Computed values

* formation of Mo(NH)(PF₃)₄* and H* from Mo(NH₂)(PF₃)₄* on the Mo/N-terminated β-Mo₂N(001) slab: harmonic transition-state theory on rev-vdW-DF2 (remark: this method missed its lab check on barriers) log10 k_fwd (s⁻¹) at 200 °C 3.2, log10 k_fwd (s⁻¹) at 300 °C 5.0, log10 k_fwd (s⁻¹) at 400 °C 6.2
* hydroxylated (101) face of α-cristobalite SiO₂ with 4.9 OH nm⁻² present as single silanols, band of the antisymmetric C-H stretch of CH3 bonded to O (2 modes per cell) at the reacting site after the step O-HfCl3* + MeOH → O-HfCl2(OMe)* + HCl (earlier: HfCl4 binds at O-H and loses Cl as HCl), cell area 1.6 nm²: DFT-PBEsol (remark: not checked against measurements; the product may have lower forms; rough, from few k-points) absolute IR intensity A per cell (E ∥ surface, both directions summed) 16 km/mol
* interstitial H near the interface of pseudomorphic Ge on Si(001), 4.1 Å on the Si side of interface 1, coordinated by 2 Si at charge +1 and by 1 Si at charge -1: TASK (remark: one site in one model; one charge is only metastable; the same calculation in HSE06 missed its lab check) 0/-1 CTL with respect to the VBM of Ge -0.33 eV
* cubic PtAl₂ (Fm-3m), cubic fluorite, constant equitriaxial tension of 2 GPa plus stretching along [100], other σ components relaxed, Δσ and Δε taken from the equitriaxial state: DFT-PBEsol (remark: not checked against measurements; in r2SCAN an instability sets in before the peak) ideal tensile strength (first maximum of the true stress) 35.9 GPa, critical engineering strain εc at peak tensile stress 52.5 %
* atomic Cl adsorbed on Si-terminated Mo3Si(110) precovered with 8.9 C per nm², 1.35 nm² cell: rev-vdW-DF2 (remark: this method missed its lab check on clean surfaces; the surface itself rearranges; may include a further rebuilding of the surface) adsorption energy (negative values indicate binding) -3.68 eV, change in adsorption energy relative to the clean surface (positive = weaker binding) -0.34 eV
* wurtzite GaN co-doped with Be (4.17% of cation sites) and Zr (4.17% of cation sites), fully relaxed, single Ga₄₄Be₂Zr₂N₄₈ SQS: DFT-r2SCAN (remark: not checked against measurements) static k value perpendicular to the c-axis at fixed strain 10.01, c-axis static dielectric constant, strain-clamped 11.26
* rutile SnO₂, point defect Rh_Sn, total magnetic moment 1 μB for q = 0 and 0 μB for q = -1: r2SCAN + one-dimensional multiphonon theory with HSE06 coupling (remark: other routes probably dominate; such values missed their lab check badly, and real capture can be far faster) direct nonradiative multiphonon electron capture cross section at T = 300 K, initial charge state 0 1.4e-20 cm², hole trapping cross-section at 300 K, direct multiphonon mechanism, trap charge -1 before capture 7.4e-17 cm²
* amorphous-phase In₂O₃, reaction In-O + H2S → In-SH + H-O of one molecule with one In-O bond, single representative site, r(In–O) = 2.1 Å, 5 O on the attacked In, 4 In on the leaving O, angles to the bond 99°/106°/126°: r2SCAN+rVV10 (remark: not checked against measurements; a learned potential made the glass; other bonds change too; the search is unsure in glasses with a metal; includes a lasting rearrangement of the glass) pre-reactive complex energy relative to the separated reactants (free molecule and empty glass) 3.70 eV
* cubic dysprosium(III) oxide, Pt substituting for Dy, at the 24d position, 6 × O at ⟨d⟩ = 2.28 Å, all Δμ = 0 relative to the elements: rev-vdW-DF2 with HSE06 band edges (remark: the guest's 4f shell is frozen; not checked against measurements) formation energy with the Fermi level at midgap 9.39 eV, stable charge state q at midgap EF -1 e
* rock salt ZnO with Ga on 12.5% of the cation sites and compensating vacancies on 6.25% of the cation sites, stress-free, one quasi-random Zn39Ga6O48 cell: r2SCAN+rVV10 mean qB(Zn) 1.34 e, mean qB(Ga) 1.97 e, mean qB(O) -1.33 e
* gaseous CoCp(NMe3), name: (cyclopentadienyl)(trimethylamine)cobalt: B2GP-PLYP-D3(BJ)//ωB97X-D3(BJ) (remark: not checked against measurements; the ion is at best metastable) anion VDE (anion is a weakly bound complex of fragments) 0.92 eV
* amorphous In-Ga-Zn oxide (In:Ga:Zn = 2:2:1), O atom (neighbours Ga at 1.91 Å (which has 5 O), Zn at 2.08 Å (4 O), In at 2.16 Å (6 O), In at 2.17 Å (6 O)), defect-free, quenched sample 7, 1 eV broadening, energy scale calibrated to ZnO's measured peak: r2SCAN with a full core hole (remark: such values missed their lab check; a learned potential made the glass) O K-edge absorption onset at a cross section of 0.25 Mb 532.46 eV, spectral centroid Ec of the oxygen K-edge absorption in the range 528 to 548 eV 538.48 eV, photon energy of the 1st of 2 absorption maxima at the oxygen K edge 534.8 eV, O K-edge XAS peak position (peak 2 of 2) 539.4 eV